Calculated properties

Crystal, Symmetry, System, Theory, Total energy per atom referenced to zero strain [meV per atom], Direction-averaged in-plane stress σip (positive for tension) [GPa]
RbCdIrBr4Cl2, C2, +2.4% biaxial strain in the (100) plane, optB88-vdW, 2.120, 0.424